r2SCAN+rVV10 run on Tl2AuBr4 (space group P4/mmm, No. 123) finished: electron effective mass for density of states calculations = 8.0 mₑ, Nc at room temperature = 5.7e+20 cm⁻³, energy distance to the next-lowest conduction band with the same spin orientation = 1.93 eV, hole effective mass mp* = 2.2 mₑ, hole DOS mass mdh = 6.7 mₑ, hole effective density of states (Nv) at room temperature = 4.4e+20 cm⁻³
hybrid DFT (HSE06) run on La2CrPd3As4 (space group P-4m2, No. 115) finished: theoretical bandgap = 0.0 eV
r2SCAN+rVV10 run on h-BN finished: electron band mass = 0.56 mₑ
DFT (r2SCAN) run on HfRh2Sn2 (space group Pmmn, No. 59), 119Sn nuclear gamma resonance (NGR) spectrum finished: average isomer shift relative to CaSnO3 or SnO2 = 1.64 mm/s
DFT (r2SCAN) run on Ag2Cr2GeS6 (space group C2/m) finished: average spin moment ms per Cr site including the moments it induces = 2.92 μ_B
r2SCAN+rVV10 run on AuCl (space group P42/ncm, No. 138) finished: mean Bader charge on gold atoms = 0.33 e, mean Bader charge on chlorine atoms = -0.33 e
DFT (r2SCAN) run on Ni7Pt2Cu (space group P-1, No. 2) finished: DOS(EF) (with SOC) = 0.90 per eV per atom, cohesive energy Ec including the spin-orbit interaction = 4.66 eV per atom
DFT (r2SCAN) run on TaNb2Sn (space group P42/mmc, No. 131) finished: DOS(EF) (with SOC) = 1.06 per eV per atom
DFT (r2SCAN) run on HoGa2 (space group P6/mmm, No. 191) finished: ρλ along the worst axis = 18.1 ×10⁻¹⁶ Ω m²
DFT (r2SCAN) run on CaLaSi4 (space group I-4m2) finished: absorption cross section per unit volume of a small sphere in water from 400 to 700 nm = 16 μm²/μm³, absorption cross section per unit volume of a small sphere in water from 700 to 1350 nm = 5.3 μm²/μm³
DFT (r2SCAN) run on Ti5Pd5Cu2 (space group C2/m, No. 12) finished: ωp = 2.66 eV, root-mean-square Fermi velocity = 2.65 ×10⁵ m/s, product of resistivity and mean free path = 19.5 ×10⁻¹⁶ Ω m², lowest plasma frequency ωp = 1.49 eV, largest principal plasma frequency = 3.61 eV, ρ0λ along the best axis = 10.6 ×10⁻¹⁶ Ω m²
DFT (r2SCAN) run on Cs2BaP4O12 (space group I-4, No. 82) finished: electron effective mass for density of states calculations = 0.53 mₑ, Nc at room temperature = 9.7e+18 cm⁻³, CB1–CB2 separation = 1.06 eV, hole effective mass mp* = 41 mₑ, hole DOS mass mdh = 35 mₑ, hole effective density of states (Nv) at room temperature = 5.1e+21 cm⁻³
DFT (r2SCAN) run on Pd5ZnAl2 (space group Pbam, No. 55) finished: unscreened Drude plasma frequency ħω_p = 3.92 eV, minimum Drude plasma frequency over polarization directions = 3.52 eV, energy of the lowest plasmon mode = 15.15 eV, −Re(ε)/Im(ε) at a wavelength of 633 nm = 0.52, solar absorptance of an opaque sample = 36 %, visible light transmittance of a 10 nm film = 24 %
DFT (r2SCAN) run on NiMn2Te4 (space group Fd-3m, No. 227) finished: nearest-neighbour bond length d(Ni–Te) = 2.48 angstrom, nearest-neighbour bond length d(Mn–Te) = 2.77 angstrom
DFT (r2SCAN) run on Y2NiZnC (space group P4/mmm) finished: formation energy = -0.4 eV per atom
r2SCAN+rVV10 run on CuAl2Te3I (space group Cm, No. 8) finished: formation energy = -0.5 eV per atom
DFT (r2SCAN) run on MgCrO4 (space group C2/m) finished: electron band mass = 6.60 mₑ
r2SCAN+U run on Li2PbCuF8 (space group Cmmm, No. 65) finished: lithium electric field gradient (Vzz) = 0.005 ×10²¹ V/m², η of the EFG at Li = 0.49, size of the Li NMR quadrupolar coupling CQ = 0.0051 MHz, max. NQR freq. (Li) = 0.0026 MHz, lead electric field gradient (Vzz) = 19.3 ×10²¹ V/m², η of the EFG at Pb = 0.67
r2SCAN+rVV10 run on Tm(NO3)3 (space group P21/c, No. 14) finished: volume per atom = 12 Å³/atom
DFT (r2SCAN) run on Sr3Mg2Zn7 (space group R-3m, No. 166) finished: unscreened Drude plasma frequency ħω_p = 4.64 eV, minimum Drude plasma frequency over polarization directions = 3.99 eV, energy of the lowest plasmon mode = 10.86 eV, −Re(ε)/Im(ε) at a wavelength of 633 nm = 1.3, solar absorptance of an opaque sample = 25 %, visible light transmittance of a 10 nm film = 35 %
r2SCAN shifted to the HSE06 gap+SOC run on Bi2OF4 (space group C2/c, No. 15) finished: long-wavelength index of refraction = 2.00, optical permittivity ε_opt = 3.99, RI at 589 nm = 2.05, Δn(λ → ∞) = 0.041, birefringence at a wavelength of 589 nm = 0.046, V-number = 29
DFT (r2SCAN) run on KGaF4 (space group Pnma, No. 62) finished: energy above hull (E_hull) = 0.0 meV per atom, cohesive energy Ec = 4.23 eV per atom, ρ_calc = 3.53 g/cm3
r2SCAN+rVV10 run on C22H34I6N2Pd2 (space group P-1, No. 2) finished: average QTAIM atomic volume of N = 10.8 Å³, average QTAIM atomic volume of H = 6.6 Å³, average QTAIM atomic volume of Pd = 21.4 Å³, average QTAIM atomic volume of C = 9.4 Å³, average QTAIM atomic volume of I = 45.2 Å³
r2SCAN+SOC run on InAlS3 (space group Cmc21, No. 36) finished: valence-band spin splitting Δv = 11 meV, conduction-band spin splitting = 0.00 meV
r2SCAN+rVV10 run on Ba2MgSb2 (space group Cmc21, No. 36) finished: mean Bader charge on barium atoms = 1.29 e, mean Bader charge on magnesium atoms = 1.48 e, mean Bader charge on antimony atoms = -2.03 e
DFT (r2SCAN) run on La2RuPt3Ge4 (space group P-4m2, No. 115) finished: real part of the relative permittivity at 633 nm = 1.3, imaginary permittivity ε″ at 633 nm = 18
hybrid DFT (HSE06) run on Zn3FeCr8Se16 (space group R3m) finished: theoretical bandgap = 1.2 eV
r2SCAN+U run on LiPdCrO4 (space group Imma, No. 74) finished: m*h,a = 1.9 mₑ, effective mass of holes in the b direction = 4.3 mₑ
hybrid DFT (HSE06) run on C6H16Br4N2Pb (space group P21/c, No. 14) finished: theoretical bandgap = 3.3 eV
DFT (r2SCAN) run on Cd4B6O13 (space group I-43m, No. 217) finished: energy separation between the two highest valence bands = 0.00 eV
DFT (r2SCAN) run on K3Na(BO3)2 (space group P-3m1) finished: magnetization M = 0.0 Bohr magnetons per atom
r2SCAN+rVV10 run on RhSnS4 (space group C2/m, No. 12) finished: average interband ε₂ between 800 and 2500 nm = 10